First-principles data

MnCo (space group #221) by PBEsol => net magnetization 1.99 μ_B/atom
Ba2NbTaO6 (space group #123) by PBE => calculated density 7.649 g/cm³, avg. NN distance r_NN 2.216 Å, cell length a 4.118 Å, c lattice constant 8.250 Å, average distance from the Nb site to its 6 nearest neighbors 2.072 Å
HfO2, 2D sheet by r2SCAN => avg. NN distance r_NN 2.100 Å, height difference Δz between the highest and lowest atoms 1.925 Å, cell length a 3.233 Å, average distance from the O site to its 3 nearest neighbors 2.100 Å
In3Sb (space group #25), under biaxial strain of -3.6% in the (100) plane, other dimensions fixed by r2SCAN (remark: doubtful) => N(E) within ~0.2 eV of E_F 0.415 states/eV per atom, avg. Fermi velocity v_F 8.217 10⁵ m/s, strain energy per atom 19.07 meV atom⁻¹
Sn4PtTe10 (space group #164), at 6 GPa by rev-vdW-DF2 => mean atomic volume 27.2 Å³/atom
MoN (space group C2/m) by LDA => avg. Fermi velocity v_F 4.743 10⁵ m/s
CuScGaO4 (space group #160) by PBEsol => calculated density 5.162 g/cm³, avg. NN distance r_NN 1.959 Å, cell length a 3.303 Å, c lattice constant 24.73 Å, average distance from the Cu site to its 4 nearest neighbors 1.956 Å
Mo3SSe3Te2, 2D sheet, +0.5% in-plane biaxial strain by PBEsol (remark: doubtful) => electron affinity (EA) 3.92 eV
InSbSe2Te (space group #160) by PET-OMAD-S+D3(BJ) (machine-learned potential) => Hill shear modulus 21.34 GPa, VRH Young's modulus 56.47 GPa, c11 85.56 GPa, c12 40.87 GPa, c13 38.54 GPa, c33 74.21 GPa
PF5 (space group #194), sheared by +2.25% between the [1-100] and [0001] axes by HSE06@PBE => calculated bandgap energy 10.09 eV
GaAlN2 (space group #156), ε_biax = +1.5% in the (10-10) plane by HSE06@PBE => calculated min. direct gap 3.636 eV
Ge3Si3N8 (space group #146), ε_biax = -0.8% in the (10-10) plane by PBEsol => conduction-band effective mass 0.38 m_0
B2CS (space group #160) by PBEsol => cell length a 2.890 Å, c lattice constant 14.81 Å, calculated density 3.053 g/cm³, avg. NN distance r_NN 1.685 Å, min. S–1NN distance 1.894 Å, distance from sulfur to the furthest atom in its first coordination sphere 1.894 Å
LiZnC12 (space group P6/mmm), -1.6% biaxial strain in the (11-20) plane by r2SCAN => calculated bandgap energy 0.00 eV
LaTiPt2 (space group #225) by PBE (remark: not the ground state; doubtful) => net magnetization 0.32 μ_B/atom
Fe6AgSn4 (space group #166) by WC (remark: doubtful: it includes the strain energy of another functional's geometry) => E_f 0.11 eV/atom